Calculated properties

A Na(Sn) center in inverse spinel dizinc stannate (P4122, tetragonal) was studied in DD-RSH-CAM (remark: this charge state isn't settled), where its distance from the Na atom to its nearest neighbour, O (charge -1) equals 2.17 Å, its displacement of the Na atom from the lattice site (charge -1) equals 0.25 Å, its distance from the Na atom to its nearest neighbour, O (charge -2) equals 2.21 Å, its displacement of the Na atom from the lattice site (charge -2) equals 0.07 Å, its distance from the Na atom to its nearest neighbour, O (charge -3) equals 2.23 Å and its displacement of the Na atom from the lattice site (charge -3) equals 0.05 Å.